Calculated properties

We ran r2SCAN with HSE06 band edges on a Ga-on-Al antisite (Ga_Al) in GaAl3N4 (Pmn21) (4b (0.25 0.33 0.5), allowed μi giving the lowest defect E_form) and found that its formation energy with Fermi level at valence band top (charge 0) is 0.10 eV.